* BaCuSn2 (space group No. 63), r2SCAN structure, axes c < a < b: PBEsol + Boltzmann transport with a constant relaxation time (remark: the same calculation in r2SCAN missed its lab check on Hall coefficients for a constant mean free path; so anisotropic that a polycrystal's value can lie far from the mean) ordinary weak-field Hall coefficient at 295 K (negative if electron-like) (field along a) 7.11 ×10⁻¹⁰ m³/C, ordinary weak-field Hall coefficient at 295 K (negative if electron-like) (field along b) 0.663 ×10⁻¹⁰ m³/C, ordinary weak-field Hall coefficient at 295 K (negative if electron-like) (field along c) -1.70 ×10⁻¹⁰ m³/C, ordinary weak-field Hall coefficient at 295 K (negative if electron-like) (averaged over directions) 2.02 ×10⁻¹⁰ m³/C
* Mg3Hg (space group R32), r2SCAN structure: r2SCAN + Boltzmann transport with a constant relaxation time (remark: this method missed its lab check on Hall coefficients for a constant mean free path; the mean Hall coefficient's sign depends on the scattering that is assumed) ordinary weak-field Hall coefficient at 295 K (negative if electron-like) (field along a) -0.255 ×10⁻¹⁰ m³/C, ordinary weak-field Hall coefficient at 295 K (negative if electron-like) (field along c) 2.08 ×10⁻¹⁰ m³/C, ordinary weak-field Hall coefficient at 295 K (negative if electron-like) (averaged over directions) 0.525 ×10⁻¹⁰ m³/C